Calculated properties

- B<sub>7</sub>P<sub>4</sub>Sb<sub>3</sub> (R3m): PET-OMAD-S (machine-learned potential) ΔE<sub>f</sub> 0.04 eV/atom
- ordered Hf<sub>0.5</sub>Ti<sub>1.5</sub>Al (P-3m1): RPA@r2SCAN (remark: doubtful: it includes the strain energy of another functional's geometry) ΔE<sub>f</sub> -0.31 eV/atom
- ordered MoAs<sub>0.5</sub>P<sub>0.5</sub> (Pmc2<sub>1</sub>): mBEEF ΔE<sub>f</sub> -0.37 eV/atom
- Na3H3I2ClBr3 (Cm): PET-OMat-S+D3(BJ) (machine-learned potential) ΔE<sub>f</sub> -1.03 eV/atom
- Cd<sub>4</sub>PbSe<sub>5</sub> (Imm2): DFT-LDA (remark: doubtful: it includes the strain energy of another functional's geometry) ΔE<sub>f</sub> -0.44 eV/atom
- RuTi<sub>3</sub> (Immm): DFT (PBEsol) ΔE<sub>f</sub> -0.40 eV/atom
- InV<sub>4</sub>MgN<sub>2</sub> (P-6m2): r2SCAN meta-GGA ΔE<sub>f</sub> -0.66 eV/atom
- LiBiCl6 (P312): r2SCAN meta-GGA ΔE<sub>f</sub> -0.97 eV/atom
- ZnInY<sub>4</sub> (P4/mmm): HSE06 hybrid DFT ΔE<sub>f</sub> -0.33 eV/atom
- PdCu<sub>2</sub>V (I4/mmm): r2SCAN meta-GGA ΔE<sub>f</sub> -0.08 eV/atom
- TlCdCsCl<sub>6</sub> (P312): MACE-MPA-0 (machine-learned potential) ΔE<sub>f</sub> -1.29 eV/atom
- ordered La<sub>2</sub>GaSn<sub>1.5</sub>Ge<sub>1.5</sub> (C2): PET-OMAD-S (machine-learned potential) ΔE<sub>f</sub> -0.62 eV/atom
- HfSn3S8 (R-3m): BLYP ΔE<sub>f</sub> -0.60 eV/atom
- Mg<sub>3</sub>BeS<sub>3</sub>Se (R3m): PET-OMat-S (machine-learned potential) ΔE<sub>f</sub> -1.19 eV/atom
- ordered BeGeP<sub>0.5</sub>As<sub>0.5</sub>Bi (P1): PET-OMat-S (machine-learned potential) ΔE<sub>f</sub> 0.05 eV/atom
- Ru3Ni3Ge2Si (P-62m): DFT (PBEsol) ΔE<sub>f</sub> -0.37 eV/atom
- HfTaGe (Fmmm): r2SCAN+SOC ΔE<sub>f</sub> -0.54 eV/atom
- SnCa<sub>3</sub>Se<sub>4</sub> (Cmmm): optB88-vdW ΔE<sub>f</sub> -1.83 eV/atom
- Zr<sub>3</sub>Si (Pm-3n): MS-B86bl ΔE<sub>f</sub> -0.34 eV/atom; vs measured: Zr3Si (P42/n): formation enthalpy = -52 kcal/mol (single crystal, 298.15 K)
- BiCu<sub>3</sub>Te<sub>4</sub> (C2/m): TM (remark: doubtful: it includes the strain energy of another functional's geometry) ΔE<sub>f</sub> 0.04 eV/atom
- CoYH<sub>6</sub> (R-3m): SevenNet-l3i5 (machine-learned potential) ΔE<sub>f</sub> -0.29 eV/atom
- Zn<sub>3</sub>SrBa<sub>2</sub>O<sub>6</sub> (C2): DFT (PBEsol) ΔE<sub>f</sub> -2.11 eV/atom
- ZrRuCoAl (F-43m): HSE06 hybrid DFT ΔE<sub>f</sub> -0.69 eV/atom
- Y<sub>3</sub>Ca (P4/mmm): PET-OMat-S (machine-learned potential) ΔE<sub>f</sub> 0.07 eV/atom